Simulation summary

1. amorphous InGaZnO4 (cooled at 270 K/ps), H atom (of a hydroxyl; nearest O at 0.984 and 1.71 Å; its O has Zn at 1.97 Å (which has 5 O), In at 2.13 Å (6 O)) at interstitial H (charge +1; as a hydroxyl; nearest metals Zn at 2.3 Å, In at 2.6 Å, Ga at 2.6 Å, Zn at 2.7 Å and In at 3.0 Å): DFT (r2SCAN) (remark: such values missed their lab check, which had only other elements; a learned potential made the glass) quadrupole coupling C_Q of ²H 0.229 MHz, field-gradient asymmetry η 0.04
2. amorphous In-Ga-O with In:Ga = 1:5, H atom (neighbours Ga at 1.67 Å (which has 4 O), In at 2.08 Å (5 O); nearest O at 2.50 and 2.55 Å) at an O vacancy holding one H (charge -1; as H on metal; the missing O was bonded to 1 In and 3 Ga; nearest metals Ga at 1.5 Å, Ga at 2.1 Å, Ga at 2.1 Å, In at 2.3 Å and In at 3.5 Å): DFT (r2SCAN) (remark: such values missed their lab check, which had only other elements; a learned potential made the glass; metals trap two of the electrons, and in HSE06 such forms are almost never as stable as charge +1) quadrupole coupling C_Q of ²H 0.074 MHz, field-gradient asymmetry η 0.02